DFT results

HSE06 hybrid DFT predicts that interstitial Ru in corundum (Al$_{2}$O$_{3}$) (charge +3, spin 1/2, about C1 symmetry, nucleus: Al with 6 O at 1.85 to 1.99 Å, 3.37 Å from the atom with the most spin, the lower in isotropic coupling's size of 2 such) (remark: the isotropic part lacks core polarization) has an a$_{iso}$(²⁷Al) of 7.92 MHz and a ²⁷Al dipolar hyperfine coupling b (A$_{∥}$ = a$_{iso}$ + 2b) of 1.23 MHz.

HSE06 hybrid DFT gives a Tc substitutional on Al in wurtzite AlN (charge -2, spin 2, about Cs symmetry, nucleus: Al with 4 N at 1.82 to 1.91 Å, 3.01 Å from the atom with the most spin, mean of 2 alike) (remark: the isotropic part lacks core polarization) an a$_{iso}$(²⁷Al) of 3.39 MHz and a ²⁷Al dipolar hyperfine coupling b (A$_{∥}$ = a$_{iso}$ + 2b) of 0.46 MHz.